Simulation summary

| compound | symmetry | case | theory | remark | result |
|---|---|---|---|---|---|
| HfV2P | Cmcm | - | PBEsol | - | density of states within about 0.4 eV of the Fermi energy 0.580 states/eV per atom |
| VWNi₈ intermetallic | Pmmn | m/n superlattice, m = 2, n = 2 | r²SCAN | - | average distance between W and its 12 nearest neighbours 2.549 Å |
| SiGeS₄ | P3̄m1 | m/n superlattice, m = 2, n = 2 | DD-RSH-CAM | - | calculated VBM–CBM gap 1.8 eV |
| AgCuP₂N₄ | I4̄ | m/n superlattice, m = 1, n = 1 | r²SCAN | doubtful: two programs disagree under PBEsol | ΔHf -0.2 eV/atom |